We ran r2SCAN + spin-orbit coupling on Cs2SrBr2Cl2 (I4/mmm) and found that its spin-splitting energy ΔE (VB) is 0.00 meV, its valence-band spin-splitting coefficient α is 0.00 eV Å, its spin splitting of the conduction band is 0.00 meV and its spin-splitting coefficient α for conduction electrons is 0.00 eV Å. When Fr5HF4 (I4/m) is calculated with r2SCAN + spin-orbit coupling, the spin-splitting energy ΔE (VB) is 0.00 meV, the valence-band spin-splitting coefficient α is 0.00 eV Å, the spin splitting of the conduction band is 0.00 meV and the spin-splitting coefficient α for conduction electrons is 0.00 eV Å.